manganese(II) sulfide [R-3m, no. 166], neutral Mn vacancy (VMn), 28-atom cell / DFT-PBEsol (remark: doubtful: the moment doesn't fit the electron count, so bands are partly filled on this k-mesh) / total magnetization of the cell: 4.17 μ_B / maximum spin magnetic moment on a single atom: 4.016 μ_B
KBBF (KBe2BO3F2), Si on the B site (SiB), 1 in 4 / DFT-PBE / total magnetization of the cell: 1 μ_B / maximum spin magnetic moment on a single atom: 0.250 μ_B
SnSiC2 [P3m1, no. 156], neutral Si vacancy (VSi) (site 1 of 3), 36-atom cell / DFT-PBEsol (remark: doubtful) / total magnetization of the cell: 0.375 μ_B / maximum spin magnetic moment on a single atom: 0.058 μ_B
AlBNP [P-6m2, no. 187], Si on the Al site (SiAl), 11.1% Si / PBE+D3(BJ) (remark: doubtful: the moment doesn't fit the electron count, so bands are partly filled on this k-mesh) / total magnetization of the cell: 0.535 μ_B / maximum spin magnetic moment on a single atom: 0.011 μ_B
CsKH2 [R-3m, no. 166], Ba on the Cs site (BaCs), 1 in 7 / PBE+D3 (remark: doubtful: the k-mesh, or the interpolation on it, may be too coarse) / total magnetization of the cell: 0.396 μ_B / maximum spin magnetic moment on a single atom: 0.113 μ_B
WMoS4 [P-6m2], Fe substituting for Mo, 1 in 4 / DFT-PBE (remark: doubtful) / total magnetization of the cell: 2 μ_B
GeSi3 [P3m1, no. 156], P on the Si site (PSi) (site 8 of 9), 1 in 27 / DFT-PBEsol (remark: doubtful) / total magnetization of the cell: 0.229 μ_B / maximum spin magnetic moment on a single atom: 0.016 μ_B
AgScS2 [R3m, no. 160], Sb on the S site (SbS) (6-fold site), 1 in 14 / AM05 (remark: doubtful: the moment doesn't fit the electron count, so bands are partly filled on this k-mesh) / total magnetization of the cell: 0.844 μ_B / maximum spin magnetic moment on a single atom: 0.275 μ_B
MgCr2O4 [I41/amd], Zn substituting for Mg, 1 in 4 / PW91+U / total magnetization of the cell: 0.001 μ_B / maximum spin magnetic moment on a single atom: 2.941 μ_B
kochkarite (PbBi4Te7) [P-3m1, no. 164], neutral Bi-on-Te antisite defect (BiTe) (site 3 of 4), 36-atom cell / PBE+D3(BJ) (remark: doubtful) / total magnetization of the cell: 0.011 μ_B / maximum spin magnetic moment on a single atom: 0.001 μ_B
In4Se3S [P3m1, no. 156], Cl on the S site (ClS), 1 in 4 / PBE+D3(BJ) (remark: doubtful: the moment doesn't fit the electron count, so bands are partly filled on this k-mesh) / total magnetization of the cell: 0.556 μ_B / maximum spin magnetic moment on a single atom: 0.048 μ_B
HZO [P-4m2, no. 115], neutral Zr vacancy (VZr), 24-atom cell / DFT-PBE / total magnetization of the cell: 4 μ_B / maximum spin magnetic moment on a single atom: 0.651 μ_B